Co2Si (Pnma), randomly placed Co atoms on Si sites, 12.0 per 100 lattice sites, or 36% of the Si sites, begun with parallel moments by PBEsol -> shortest distance from Si to the nearest Si 2.88 Å, shortest distance from Si to the nearest Co 2.26 Å, shortest distance from Co to the nearest Co 2.29 Å